Computed values

With r2SCAN ΔSCF, we obtain for a Zn atom (neighbours O at 1.91, 1.91 and 2.06 Å; nearest metal Ga at 3.05 Å; 2.19 Å from the defect) at an O vacancy (charge +2; the missing O was bonded to 1 In and 3 Zn; nearest metals Zn at 2.2 Å, In at 2.2 Å, Zn at 2.4 Å, Zn at 2.5 Å and Zn at 3.3 Å) in amorphous InGaZnO4 (remark: not checked against measurements; a learned potential made the glass; without the cell's charged background, about 0.2 eV higher per unit of positive charge) a Zn 2p core-level binding energy shift relative to the Zn average in the defect-free film of 1.21 eV. Calculations on the etch step (*O)3Si(OSi(CH3)3) + HCl(g) → (*O)2SiCl(OSi(CH3)3) + *OH (HCl breaking the Si-O back bond) on amorphous SiO2 surface with OSiMe3 and OH coverages of 2.1 and 2.1 nm⁻², respectively (reaction site: Si, initial bonds to O: 1.59, 1.61, 1.65 and 1.65 Å, bond broken: 1.65 Å, cell area: 1.45 nm²) with HSE06-D3(BJ)//r2SCAN+rVV10 (remark: one patch of a glass that a learned potential made; one site of one small amorphous model) yield a computed electronic band gap of the thin slab prior to the step, with surface states included of 6.50 eV, an E_HOMO − E_vac of the slab before reaction of -7.68 eV, a position of the slab's lowest empty level prior to reaction, with the vacuum level set to zero of -1.18 eV, a computed thin-slab bandgap (transition state, surface states included) of 6.01 eV and a computed band gap of the thin slab with adsorbed products, including surface states of 6.45 eV.